Computed values

amorphous multicomponent oxide with In, Ga and Zn cations in a mole ratio of 4:2:3, O atom (bonded to 2 In and 2 Zn; 2.95 Å from the defect) at an O vacancy (charge 0; the missing O was bonded to 3 In and 1 Zn; nearest metals In at 1.7 Å, In at 2.1 Å, Zn at 2.4 Å, In at 2.7 Å and Zn at 3.1 Å) by LAK on r2SCAN geometries (remark: such values missed their lab check; a learned potential made the glass; it may ionize in a larger cell) -> C_Q(¹⁷O) -3.27 MHz
elementary step AlH(CH2CHCH2)* → AlH* + CH2CHCH2* on NiAl(110) with mixed Al/Ni termination by rev-vdW-DF2 -> stretched Al-C bond length in the TS geometry (bond breaking) 3.16 Å, magnitude of the TS imaginary frequency with the slab atoms held fixed 61 cm^-1, q_Bader(ads) at the TS 0.03 e, ZPE correction to the forward barrier -0.05 eV
HgPd5Se (space group P4/mmm, #123), r2SCAN structure by r2SCAN + spin-orbit coupling + Boltzmann transport with a constant mean free path (remark: the same calculation in r2SCAN missed its lab check; a component's sign depends on the scattering that is assumed) -> ordinary Hall coefficient R0 at 295 K in a weak field parallel to a (negative for electron-like carriers) 7.10 ×10⁻¹⁰ m³/C, low-field ordinary RH (295 K, H ∥ c) -3.72 ×10⁻¹⁰ m³/C, ordinary Hall coefficient R0 in the weak-field limit at 295 K, averaged over directions (negative for electron-like carriers) 3.49 ×10⁻¹⁰ m³/C
a-SiO2 (4.1 OH/nm²), reaction O-H* + AlMe3 → O-AlMe2* + CH4 (AlMe3 = trimethylaluminium) at a full inhibitor layer of (dimethylamino)trimethylsilane (bound by SiMe3(NMe2) + H* → SiC3H9* + C2H7N; 2.8 per nm²), 1.45 nm² cell, gas at 10 Pa by transition-state theory on ωB97M-V//r2SCAN+rVV10 (remark: not checked against measurements; one patch of a glass that a learned potential made; the slab has a lower form; with estimated vibrations) -> log₁₀ of the net reaction rate per surface site (s⁻¹) at 150 °C, side reactions ignored -8.9, log₁₀ of the net reaction rate per surface site (s⁻¹) at 250 °C, side reactions ignored -7.8, log₁₀ of the net reaction rate per surface site (s⁻¹) at 350 °C, side reactions ignored -7.1
interfacial Zn in the Ru(0001)/N-TiN(111) coincidence interface (N-terminated TiN), one solute atom per 1.01 nm², matched at 16:13 surface cells, rotated by 13.9°, TiN strained by 0.3% and 0.3% by PBEsol (remark: not checked against measurements; an idealized interface, with no sites tried inside the TiN) -> solute segregation energy to the lowest-energy site from a substitutional site in bulk Ru (negative if bound) -0.84 eV
gaseous Te2, name: ditellurium by CCSD(T)//ωB97X-D3(BJ) (remark: not checked against measurements) -> ionization energy without geometry relaxation 7.96 eV, adiabatic ionization energy (AIE) 8.00 eV, vertical electron affinity 1.96 eV, anion vertical detachment energy 2.11 eV
NiCl2(10-14) with one added NiCl2 unit, reaction Ni(NH3)2* + 2 Cl* → NiCl2(NH3)2(g) at the added Ni atom (originally bonded to 4 Cl), 1.44 nm² cell by HSE06-D3(BJ)//r2SCAN+rVV10 (remark: not checked against measurements; another spin state is close in energy) -> etch product desorption energy 2.11 eV
amorphous multicomponent oxide with In, Ga and Zn cations in a mole ratio of 1:3:2, In atom (bonded to 5 O; 3.00 Å from the defect) at interstitial H (charge -1; as a hydroxyl; nearest metals Ga at 2.4 Å, Zn at 2.6 Å, In at 3.0 Å, Ga at 3.1 Å and Zn at 3.3 Å) by LAK on r2SCAN geometries (remark: such values missed their lab check, which had only other elements; a learned potential made the glass; metals trap two of the electrons, and in HSE06 such forms are almost never as stable as charge +1; includes a lasting rearrangement of the glass) -> C_Q(¹¹⁵In) -343 MHz
wurtzite zinc oxide (space group P63mc, #186), Zr substituting for Zn, charge +2, atom: Zn with 4 O at 1.93 to 2.08 Å, 3.3 Å from the defect by r2SCAN ΔSCF (remark: such values missed their lab check, which had only other elements) -> Zn 2p core-level binding energy shift from the defect-free crystal 1.04 eV, Zn 2p initial-state CLS vs. defect-free bulk 1.08 eV, core-hole screening component of the zinc 2p XPS chemical shift vs. the defect-free crystal -0.04 eV
cobalt disilicide (space group Fm-3m, #225), fluorite-type structure by PBEsol -> lattice parameter a 5.315 Å; vs observed: a = 5.356 Å (CaF2 structure, 298 K)
amorphous HfO2 with 6.7 OH per nm², reaction O-H* + HfCp(NMe2)3 → O-Hf(C5H5)(NMe2)2* + HNMe2 (HfCp(NMe2)3 = (cyclopentadienyl)tris(dimethylamido)hafnium) at a full inhibitor layer of ethanethiol (bound by EtSH + OH* → C2H5S* + H2O; 3.3 per nm²), less one molecule per cell,, 1.19 nm² cell, gas at 10 Pa by transition-state theory on r2SCAN+rVV10 (remark: not checked against measurements; a lower path may exist; a spectator ligand has slipped on or left its metal; one patch of a glass that a learned potential made; with estimated vibrations) -> log₁₀ of the net reaction rate per surface site (s⁻¹) at 150 °C, side reactions ignored -9.5, log₁₀ of the net reaction rate per surface site (s⁻¹) at 250 °C, side reactions ignored -9.0, log₁₀ of the net reaction rate per surface site (s⁻¹) at 350 °C, side reactions ignored -8.7
gas-phase conversion of ZrCl4 to Zr(SiHCl2)Cl3 via silylation by SiH2Cl2 with release of HCl by CCSD(T)//ωB97X-D3(BJ) (remark: not checked against measurements) -> reaction enthalpy ΔHr (298 K) 190.2 kJ mol⁻¹
low-density non-crystalline InGaZnO4 (mass density 5.53 g/cm³), Ga atom (bonded to 5 O; 2.65 Å from the defect) at an O vacancy holding two H (charge +2; as one H on metal and a hydroxyl; the missing O was bonded to 1 Ga and 2 Zn; nearest metals Ga at 2.1 Å, Zn at 2.2 Å, Zn at 2.5 Å, Zn at 3.3 Å and Ga at 3.9 Å) by r2SCAN (remark: such values missed their lab check; a learned potential made the glass) -> C_Q (e²qQ/h) of ⁷¹Ga 16.9 MHz, ηQ 0.55
Ti on Hf's site in a stack of monoclinic HfO2(010) between TiN(001) electrodes, 10.6 Å from the electrode's outer plane at interface 1, in the monoclinic HfO2, at a site bonded to 7 O, 9.4×10¹³ per cm² by LAK (remark: one site in one model; not checked against measurements) -> formation energy at the electrode's Fermi level (against hcp Ti and hcp Hf) 1.11 eV
gas-phase reaction Ru(C2H5)Cp(CO)2 + cyclo[NHSiH2NHSiH2] → Ru(NHSiH2NHSiH2CH2CH3)Cp(CO)2, second reactant: a molecular model of a silazane ring of two Si; surface modeled: silicon nitride by transition-state theory with Eckart tunneling on ωB97M-V//ωB97X-D3(BJ) (remark: not checked against measurements; a structure keeps a stray imaginary mode) -> base-10 logarithm of the high-pressure-limit probability of reaction per collision at 100 °C -36.6, base-10 logarithm of the high-pressure-limit probability of reaction per collision at 200 °C -30.2, base-10 logarithm of the high-pressure-limit probability of reaction per collision at 300 °C -26.1, base-10 logarithm of the high-pressure-limit probability of reaction per collision at 400 °C -23.2
pristine Ru(0001), S atom (bonded to 3 Ru of the surface) of adsorbed atomic S, coverage 0.99 per nm² by r2SCAN ΔSCF on r2SCAN+rVV10 geometries (remark: not checked against measurements) -> S 2p3/2 binding energy shift relative to S bonded to 2 H in gas-phase H2S, with the work function of the adsorbate-free surface added -3.65 eV, S 2p3/2 BE shift due to initial-state effects, relative to S with bonds to 2 H in H2S vapor, with the adsorbate-free surface's WF added 1.00 eV, final-state (FS) term of the S 2p3/2 CLS (ref. S bound to 2 H in H2S gas, adsorbate-free surface WF added) -4.65 eV